First-principles data

Crystal  Symmetry  Method  Magnetization M [μB/atom]
AgMn2InTe4  I-42m, tetragonal  r2SCAN+rVV10  0.00
NiAlO2  C2/m, monoclinic  r2SCAN  0.00
GeTaO4  P21/m  r2SCAN  0.00
Hg2XeF6  Cmce, orthorhombic  r2SCAN  0.00